trigonal AlIn2P3 (P-3m1)
functional: DFT (PBEsol)
density of electronic states g(E) within roughly 0.4 eV on either side of the Fermi level: 0.408 states/eV per atom